First-principles data

RPBE//r2SCAN+rVV10 gives the removal of one surface atom as NH3(g) on AlN(0001) with 75% of the surface Al atoms terminated by OH and 25% by H2O, after adsorption of 1.0 HCl/nm² (cell area 1.00 nm²) (remark: not checked against measurements; a rebuilt layer, which a real surface needn't reach; an upper bound; the polar slab has an unscreened field; the starting surface has a lower form) an energy cost of removal at the easiest site found, with any ligands abstracted from the surface of 0.50 eV. r2SCAN on HSE06 geometries gives palladium on the aluminum site (Pd_{Al}) in alpha-aluminium oxide (charge -1, spin 1, about C3 symmetry, nucleus: Al with 6 O at 1.84 to 2.01 Å, 2.8 Å from the atom with the most spin, mean of 3 alike) a quadrupole coupling constant CQ(²⁷Al) of -1.61 MHz and an integrated spin magnetization in the atom's Voronoi volume of -0.003 electrons.